First-principles data

RPBE predicts that a neutral Ta vacancy in Li2TaNbO6 (R3) (40-atom cell) has a largest spin moment on one atom of 0.960 μB.

HSE06@PBE predicts that a sheet of S1 Te2 Y2 has a calculated widest gap near the Fermi level of 1.519 eV and a calculated gap between filled and empty levels of 1.519 eV.

DFT-PBE predicts that the Va(Sr)⁰ defect (14-fold site) in Mg2 Sr3 Zr3 (P-4m2, tetragonal) (simulation box of 32 atoms) has a mean outward shift of the defect site's first shell of neighbours of -0.043 Å and a largest shift of a host atom of 0.501 Å.

DFT-r2SCAN gives a neutral Ru vacancy in RuPdSi4 (R-3m) (24-atom cell) a density of states within about 0.4 eV of the Fermi level of 0.305 states/eV per atom.

MACE-MPA-0 (machine-learned potential) predicts that a B2 Fe1 Ni1(010) slab (Pmc21, orthorhombic) (d_slab = 7.9 Å) has a surface energy of 2.29 J/m².

DFT-PBE predicts that an In1 N1(110) slab (F-43m, cubic) (d_slab = 10.6 Å) has a calculated band gap of 0.44 eV. As measured, bulk In1 N1 (zincblende, F-43m) has a band gap of 0.61 eV (direct).

DFT-r2SCAN predicts that C2 Si1 Sn1 (P3m1, trigonal) has a calculated widest gap near the Fermi level of 1.503 eV and a calculated gap between filled and empty levels of 1.503 eV.

DFT-r2SCAN gives the Va(O)⁰ defect (site 1 of 6) in Hf3 O8 Zr1 (Pmm2, orthorhombic) (relative to the pure elements, supercell of 24 atoms) (remark: doubtful) a defect formation energy of 6.48 eV.

DFT-PBEsol gives In3GaTe4 (P-1) a lattice constant a of 4.298 Å, a lattice constant b of 7.432 Å, a lattice constant c of 7.440 Å, a density of 6.840 g/cm³, a mean distance to the nearest neighbour of 3.005 Å and a shortest distance between two atoms of 2.975 Å.

SevenNet-l3i5 (machine-learned potential) predicts that Cr1 Ni3 (P-6m2, hexagonal) has a lowest optical phonon at the zone centre (negative if imaginary) of 93.07 cm⁻¹.

DFT-PBE predicts that an Al1 Ga3 N4(010) slab (C2/m, monoclinic) (d_slab = 6.0 Å) has a surface energy of 1.78 J/m².

DFT-PBEsol predicts that the (10-10) surface of Sc2YN3 (P-3m1) (11.3 Å film) (remark: doubtful: the gap is so narrow that the bands may be crossed or inverted) has a calculated smallest direct gap of 0.042 eV.

DFT-PBEsol predicts that the Va(O)⁰ defect (next to 1 O, 1 Pb and 2 Ti) in O8 Pb1 Ti3 (Cmmm, orthorhombic) (relative to the pure elements, supercell of 24 atoms) has a defect formation energy of 1.31 eV.

GFN1-xTB (tight binding) predicts that Al substituting for Si in diamond cubic Si (Fd-3m) (1.85% Al) has a calculated widest gap near the Fermi level of 0.425 eV and a calculated gap between filled and empty levels of 0.000 eV. In experiments on undoped Si (crystalline, Fd-3m), the band gap is 1.1 eV.

DFT-r2SCAN predicts that Ag2BrCl (P4/mmm) has a static permittivity of 13.1.

DFT-PBE gives the Zr(Ti) defect in a sheet of Se2 Ti1 (1-in-12 replacement) an ionization potential of 5.37 eV.